Calculated properties

* H-passivated Si(111) slab, one H per top Si atom, with 2.6 HF per square nanometre adsorbed on it, removal of one surface atom as SiF3(g), 1.15 nm² cell: RPBE//r2SCAN+rVV10 (remark: not checked against measurements; a rebuilt layer, which a real surface needn't reach; an upper bound) removal energy (at the easiest site found, with any ligands taken from the surface) 2.56 eV